Task: estimate the LAK + Boltzmann transport result for hcp Ru(11-20) with a flat, clean surface (lateral cell area of 80 Å²) (remark: the same calculation in r2SCAN missed its lab check).
Answer: diffuseness 1 - p of electron scattering (share of drift momentum lost, 0 if specular) 0.645, added resistivity times thickness per surface of a thick film (averaged over current directions) 4.96 μΩ cm nm, added resistivity times thickness per surface of a thick film (current along [0001]) 2.53 μΩ cm nm, added resistivity times thickness per surface of a thick film (current along [1-100]) 7.38 μΩ cm nm, diffuseness 1 - p of electron scattering (share of drift momentum lost, 0 if specular) (before relaxation) 0.661 and added resistivity times thickness per surface of a thick film (if it were fully diffuse) 7.68 μΩ cm nm